Compound  Case  Method  Remark  ΔEB(Ga 1s, initial state) with respect to the pristine-film Ga average [eV]  Change in the atom's initial-state Ga 1s binding energy on introducing the defect [eV]
amorphous InGaZnO₄ generated with a cooling rate of 270 K/ps  Ga atom (bonded to 4 O; 3.91 Å from the defect) at an O vacancy holding one H (charge -1; as H on metal; the missing O was bonded to 2 In and 2 Zn; nearest metals Zn at 1.8 Å, In at 2.1 Å, Zn at 2.1 Å, In at 2.4 Å and Ga at 3.3 Å)  r2SCAN meta-GGA  not checked against measurements; a learned potential made the glass; it may ionize in a larger cell; metals trap two of the electrons, and in HSE06 such forms are almost never as stable as charge +1; without the cell's charged background, about 0.2 eV higher per unit of positive charge; with the core hole its sign may differ  -0.06  0.04